Within LAK on r2SCAN geometries, an O atom (bonded to 2 In and 1 Ga; 2.93 Å from the defect) at an O vacancy (charge 0; the missing O was bonded to 1 In, 1 Ga and 1 Zn; nearest metals Zn at 1.4 Å, Ga at 1.7 Å, In at 1.9 Å, Zn at 2.8 Å and Zn at 3.4 Å) in low-density a-InGaZnO4 model with ρ = 5.53 g·cm⁻³ (remark: such values missed their lab check; a learned potential made the glass) is found to have a quadrupole coupling C_Q of ¹⁷O of 5.36 MHz.